Q: What does DD-PBE0 on HSE06 geometries give for magnesium on the gallium site paired with a phosphorus vacancy defect in zinc-blende gallium(III) phosphide (charge state +1, total spin 1/2, approximate point group C3v) (remark: this charge is never the stable one)?
A: The integrated spin density summed over all Ga sites is 0.62 electrons, the integrated spin density summed over all Mg sites is 0.14 electrons and the integrated spin density summed over all P sites is 0.24 electrons.

Task: estimate the HSE06 result for Ti on Ga's site next to interstitial O in beta-Ga2O3 (space group C2/m) (charge 0, spin 1/2, on the Ga site with 6 O at a mean 2.00 Å, about C1 symmetry) (remark: this charge is never the stable one).
Answer: integrated spin density summed over all Ga sites -0.02 electrons, integrated spin density summed over all O sites 1.04 electrons and integrated spin density summed over all Ti sites -0.03 electrons